First-principles data

Calculations on Al3B2As5 (space group Imm2) with PBEsol (remark: doubtful) yield a CBM effective mass of 0.30 m_0. Calculations on B₂BaCdO₅ (space group C2) with HSE06 yield a calculated bandgap energy of 4.5 eV. Calculations on Pd2Al3Sn (space group Pn-3m) with PBEsol yield a bulk modulus of 117 GPa. With PBEsol0, we obtain for InN₂Sc (space group R3m) a calculated lowest direct band-gap energy E_dir of 2.536 eV.